DFT results

## ordered Ti$_2$CS$_{0.5}$Se$_{0.5}$(11$\bar{2}$0) surface [#187], 8.0 Å thin film
PET-OMat-S (machine-learned potential) results
specific surface energy: 1.97 J/m^2

## In$_3$Ga$_4$Ge$_2$(10$\bar{1}$0) surface [#189], 6.3 Å thin film
r2SCAN results
N(E) within ~0.2 eV of E$_F$: 0.311 states/eV per atom

## Sc$_2$Rh$_5$GaB$_2$ [#127], Al$_{\mathrm{B}}$ center, site fraction 1/8
r2SCAN results
cell length a: 9.294 Å
lattice constant c: 3.099 Å
average nearest-neighbor distance at the 6-coordinate dopant site: 2.353 Å
change in cell volume per atom: 2.121 %

## Nb$_3$Cr [#225], neutral Nb$_{\mathrm{Cr}}$ center, cell size N$_{atoms}$ = 32
PBEsol results
N(E) within ~0.4 eV of E$_F$: 1.245 states/eV per atom

## YbCo2 [Fd-3m], neutral Co vacancy, 24-atom cell
r2SCAN results
remark: 4f moments left out
N(E) within ~0.4 eV of E$_F$: 0.848 states/eV per atom
spin polarization near the Fermi level: -68.21 %
net spin magnetic moment per cell: 20.16 μ_B
maximum local spin moment: 1.642 μ_B

## ordered Al$_{0.25}$In$_{0.75}$P [#64]
PBEsol results
N(E) within ~0.4 eV of E$_F$: 0.298 states/eV per atom

## Rh$_3$CoAl$_4$ [#123], neutral Rh$_{\mathrm{Al}}$ center (8-fold site), cell size N$_{atoms}$ = 32
HSE06 results
N(E) within ~0.4 eV of E$_F$: 0.214 states/eV per atom
spin polarization near the Fermi level: 29.57 %
net spin magnetic moment per cell: 5.031 μ_B
maximum local spin moment: 1.213 μ_B

## Cs$_2$NbOCl$_5$ [#107], Se$_{\mathrm{Cl}}$ center (site 1 of 2), site fraction 1/20
rMS-RPBEl results
remark: doubtful: it includes the strain energy of another functional's geometry
substitutional energy: 2.78 eV

## langasite-type Sr$_3$Al$_3$Si$_2$NbO$_{14}$
r2SCAN results
remark: doubtful
effective mass of electrons: 2.75 mₑ

## TiWCu [#129]
PBEsol results
compression modulus: 198 GPa

## copper germanium sulfide [#8], Pd$_{\mathrm{Ge}}$ center, site fraction 1/5
r2SCAN results
cell length a: 6.481 Å
length of lattice vector b: 11.04 Å
lattice constant c: 3.751 Å
average nearest-neighbor distance at the 4-coordinate dopant site: 2.349 Å
change in cell volume per atom: -0.302 %

## lanthanum ferrite(11$\bar{2}$0) surface [#167], 10.9 Å thin film
HSE06 results
remark: doubtful
calculated bandgap: 1.20 eV